formula; symmetry; case; theory; remark; result
ZrNb3CN3; P3m1; O substituting for N (site 1 of 3), 1 in 12; r2SCAN; -; substitution energy -1.4 eV
Zn2Cr3AlSe8; R-3m; -; PBEsol0; -; "calculated widest gap near the Fermi level 1.970 eV; calculated gap between filled and empty levels 1.970 eV; largest spin moment on one atom 3.125 μB"
SiN2; Pa-3; B substituting for N, 1 in 16; RS-DDH; -; "calculated widest gap near the Fermi level 3.015 eV; calculated gap between filled and empty levels 1.506 eV; net spin moment of the cell 2 μB; largest spin moment on one atom 0.536 μB"
ZnSnS3; No. 148; -; PET-MAD-S 1.6+D3(BJ) (machine-learned potential); -; "shear modulus (Hill average) 16.75 GPa; Young's modulus (Hill average) 44.41 GPa; elastic constant C11 137.3 GPa; elastic constant C12 58.42 GPa; elastic constant C13 15.67 GPa; elastic constant C33 34.13 GPa"
MgPtIn4; I4/mcm; (100) surface, 10.3 Å film; HSE06; doubtful: it includes the strain energy of another functional's geometry; surface energy 0.7 J/m2
IrNi3CuAl5; No. 99; -; MACE-MPA-0 (machine-learned potential); -; volume 13 Å³/atom
NpO2; No. 225; -; PBEsol+SOC; doubtful: the moment doesn't fit the electron count, so bands are partly filled on this k-mesh; "largest spin moment on one atom 2.742 μB; largest orbital moment on one atom, in size 2.411 μB"
CrCo2; Cmcm; -; PET-OMat-S (machine-learned potential); -; "shear modulus (Hill average) 113.4 GPa; Young's modulus (Hill average) 289.3 GPa; Poisson's ratio (Hill average) 0.276; longitudinal speed of sound in a polycrystal 6.436 km/s; transverse speed of sound in a polycrystal 3.581 km/s; elastic Debye temperature 539.9 K"
AgIn3Sb2Te2; No. 115; -; optB88-vdW; doubtful: it includes the strain energy of another functional's geometry; energy of formation -0.2 eV/atom
Ti6AlPb; No. 164; -; vdW-DF3-opt1; -; density of states within about 0.4 eV of the Fermi level 1.159 states/eV per atom
(1 1 0) ordered TaW0.5Mo0.5 surface; No. 99; 6.8-Å-thick slab; r2SCAN; -; surface energy 3.1 J/m2
Ti2Pd; -; (101) thin film, ~12 Å thick, outermost Ti replaced by Bi; HISS; -; calculated band gap 0.0 eV